First-principles data

| Compound | Case | Functional | Remark | Result |
|---|---|---|---|---|
| bare Cu(111) | W atom (in Cl3W; bonded to 3 Cl, and to 4 Cu of the surface) of the adsorbed product of the step WCl4* → WCl3* + Cl* (earlier: WCl5 dissociates at its bond to Cl), coverage 1.14 per nm² | PBEsol ΔSCF on r2SCAN+rVV10 geometries | not checked against measurements; the product may have lower forms; about the mean of a spin-split line; less sure for a transition metal in a compound | EB(W 4f7/2) + Φ(adsorbate-free surface) − EB(W 4f7/2 of W bonded to 6 F in gas-phase WF6) -8.14 eV |
| bare Ir(111) | W atom (bonded to 4 N, and to Ir of the surface) of intact adsorbed W(NtBu)2(NMe2)2, coverage 0.63 per nm² | r2SCAN ΔSCF on r2SCAN+rVV10 geometries | not checked against measurements; less sure for a transition metal in a compound | core-level W 4f7/2 binding-energy shift (relative to W bonded to 4 N in gaseous W(NtBu)2(NMe2)2, after adding the adsorbate-free surface's work function) -0.05 eV; initial-state part of the W 4f7/2 shift (relative to W bonded to 4 N in gaseous W(NtBu)2(NMe2)2, after adding the adsorbate-free surface's work function) 2.26 eV; final-state (screening) part of the W 4f7/2 shift (relative to W bonded to 4 N in gaseous W(NtBu)2(NMe2)2, after adding the adsorbate-free surface's work function) -2.31 eV |